* As substituting for Si at the Σ9 (221)[1-10] symmetric tilt grain boundary in diamond-cubic Si, substituting on the most open Si site, charge 0, one solute atom per 1.33 nm²: r²SCAN (remark: not checked against measurements; a carrier is delocalized, so it depends on the cell's size) segregation energy relative to a substitutional site in bulk Si (negative = favorable segregation) -0.10 eV